Calculated properties

DFT (r2SCAN) gives Zr4Pd4Sn3Sb in P-43m a heat of formation of -0.8 eV/atom.

DFT (r2SCAN) gives ordered Mg0.5Hg0.25Zn0.25Sb in P21 a heat of formation of -0.2 eV/atom.

hybrid DFT (HSE06) gives KMgAlAs2 in P2/m a heat of formation of -0.7 eV/atom.

hybrid DFT (HSE06) predicts that Li8TaNb7O24 in R3 has a heat of formation of -2.7 eV/atom.

r2SCAN+U predicts that MnTiO3-I has a heat of formation of -2.8 eV/atom. In the lab, MnTiO3 (R-3) shows a formation enthalpy of -1358.6 kJ/mol (pyrophanite, 298.15 K).

vdW-DF3-opt2 predicts that Na2Pt2Ge in C2/c has a heat of formation of -0.4 eV/atom.

vdW-DF-cx gives YGaC in Cmcm a heat of formation of -0.4 eV/atom.

DFT (r2SCAN) gives MgCd4Ge2Te4Se3 in P3m1 a heat of formation of -0.6 eV/atom.